Simulation summary

Formula, Space group, Case, Functional, Total magnetic moment per atom [Bohr magnetons per atom]
V4AgO10, Cm, -, DFT (r2SCAN), 0.1
KCdMn2F7, Imma, -, DFT (r2SCAN), 0.0
Ag6V2O7, P2/c, -, DFT (r2SCAN), 0.0
LuNi5, P6/mmm, "uniaxial [1-100] strain of +2%, laterally clamped", DFT (PBEsol), 0.3
CoIr3, Pmmm, -, DFT (r2SCAN), 0.5
VSSe, P-6m2, (0001)-plane biaxial strain: +1%, r2SCAN+rVV10, 0.3
Y3TiO6, P-62m, +1.5% biaxial strain in the (0001) plane, DFT (r2SCAN), 0.1
La4Co2Sn5, C2/m, -, DFT (PBE), 0.0
Sr2ZrRuO6, I4/m, -, MS2, 0.2
Co2Cu3Al3, P-6m2, -, DFT (PBEsol), 0.0
MnFe, Pm-3m, -, DFT (PBEsol), 1.5
FeNi3B4, Pm, +1.8% [010]/[001] shear strain, DFT (PBEsol), 0.1
NaLiCr2O4, P2, -, DFT (r2SCAN), 0.0
Ag3CdNiSe4, P-43m, ferromagnetic (110) sheets with alternating magnetization, DFT (PBE), 0.0
BaCdMn2O6, P-6m2, -, DFT (PBE), 0.6
Ca2FeSbO6, P21/m, -, PBE+U, 0.0